Calculated properties

Task: estimate the r2SCAN result for Ga2SeTe2 (Imm2) (at 2 GPa).
Answer: minimum optical phonon frequency ω<sub>min</sub> at the Γ point (imaginary modes negative) 51.54 cm-1, lattice thermal conductivity (κ<sub>xx</sub> + κ<sub>yy</sub> + κ<sub>zz</sub>)/3 at room temperature 5.027 W/mK and average κ<sub>L</sub> at room temperature (isotopically pure) 5.147 W/mK

Q: What does r2SCAN give for antiperovskite Sr<sub>3</sub>SnO (Pm-3m) (+1.6% uniaxial strain along [001])?
A: The minimum optical phonon frequency ω<sub>min</sub> at the Γ point (imaginary modes negative) is 81.90 cm-1.

Q: What does PET-OMat-S (machine-learned potential) give for LiScNiSi (F-43m) (+2.4% biaxial strain in the (001) plane)?
A: The minimum optical phonon frequency ω<sub>min</sub> at the Γ point (imaginary modes negative) is 196.4 cm-1.

Task: estimate the PBEsol result for MgCu<sub>2</sub>In<sub>2</sub>S<sub>5</sub> (Cm) (+4.5% biaxial strain in the (010) plane, other dimensions held).
Answer: minimum optical phonon frequency ω<sub>min</sub> at the Γ point (imaginary modes negative) 51.19 cm-1

Task: estimate the HSE06 result for Ba<sub>2</sub>As (I4/mmm) (-1.5% biaxial strain in the (100) plane).
Answer: minimum optical phonon frequency ω<sub>min</sub> at the Γ point (imaginary modes negative) -35.80 cm-1

Q: What does PBEsol give for MgLa<sub>2</sub>YN (P4/mmm) (on the lattice of MgLa2InN)?
A: The minimum optical phonon frequency ω<sub>min</sub> at the Γ point (imaginary modes negative) is 74.25 cm-1.

Task: estimate the r2SCAN result for B5P2AsBi2 (C2) (at 10 GPa).
Answer: minimum optical phonon frequency ω<sub>min</sub> at the Γ point (imaginary modes negative) 126.1 cm-1, ε<sub>∞</sub> (isotropic average) 11.57 and mean long-wavelength refractive index 3.402

Task: estimate the PET-OMat-S (machine-learned potential) result for MnCo2AuN (P4/mmm) (cell parameters taken from MnCo2CuN).
Answer: minimum optical phonon frequency ω<sub>min</sub> at the Γ point (imaginary modes negative) 130.5 cm-1

Q: What does PBEsol give for Mg5ZnS2Te4 (P3m1) (-1.2% biaxial strain in the (0001) plane)?
A: The minimum optical phonon frequency ω<sub>min</sub> at the Γ point (imaginary modes negative) is 20.93 cm-1.

Q: What does HISS give for Zn<sub>3</sub>Al (C2/m) (-1% biaxial strain in the (010) plane)?
A: The minimum optical phonon frequency ω<sub>min</sub> at the Γ point (imaginary modes negative) is 80.93 cm-1.

Task: estimate the PBEsol result for Zr<sub>2</sub>CO (P4/mmm).
Answer: minimum optical phonon frequency ω<sub>min</sub> at the Γ point (imaginary modes negative) 188.0 cm-1

Q: What does PBEsol give for LiCuZn<sub>2</sub> (P6<sub>3</sub>/mmc)?
A: The minimum optical phonon frequency ω<sub>min</sub> at the Γ point (imaginary modes negative) is 27.75 cm-1.